Calculated properties

tetragonal AlPd4Zn3 in No. 139 / BLYP (remark: doubtful: it includes the strain energy of another functional's geometry) / E_form: -0.5 eV atom⁻¹